r2SCAN with HSE06 band edges run on majindeite (Mg2Mo3O8), Li substitutional on Mg, 2b position, fractional coordinates 1/3, 2/3, 0 (remark: further charges may be stable) finished: (-1/0) CTL above the VBM = 1.06 eV, (-1/0) CTL below the CBM = 1.92 eV
hybrid DFT (HSE06) run on Ti3GeO8 in C222, no. 21, Nb substitutional on Ti, Wyckoff position 4k (0.25, 0.25, 0.75) (remark: further charges may be stable) finished: (0/+1) CTL above the VBM = 3.86 eV, (0/+1) CTL below the CBM = 0.10 eV